Compound  Symmetry  Functional  Density [g/cm³]  Energy above competing phases [meV/atom]  Cohesive energy [eV/atom]
Mo20FeSi42  P2  r²SCAN  6.27  52  5.38